Simulation summary

Task: estimate the HSEsol result for Si3GeC2 [Cc] (remark: doubtful: the step to a band edge, which was taken from another method's bands, may not hold here).
Answer: calculated direct band gap 0.724 eV

Q: What does DFT (LDA) give for a two-dimensional crystal of rhombohedral molybdenum disulfide (3-layer-thick film)?
A: The calculated direct band gap is 1.605 eV.

Q: What does DFT-PBEsol give for the (100) facet of tetragonal Bi2OSe2 [P4/nmm, no. 129] (8.1 Å slab)?
A: The calculated direct band gap is 0.878 eV.

Q: What does GLLB-SC give for ZnSiN2 [R3m]?
A: The calculated direct band gap is 2.014 eV.